1. a-InGaZnO$_{4}$ obtained at a quenching rate of 270 K ps⁻¹, Zn atom (bonded to 4 O; 2.47 Å from the defect) at an O vacancy holding two H (charge +2; as one H on metal and a hydroxyl; the missing O was bonded to 1 In, 1 Ga and 2 Zn; nearest metals Ga at 1.8 Å, In at 2.1 Å, Zn at 2.4 Å, Zn at 2.5 Å and In at 3.5 Å): r2SCAN (remark: such values missed their lab check; a learned potential made the glass) C_Q(⁶⁷Zn) -20.3 MHz, quadrupole asymmetry parameter η 0.45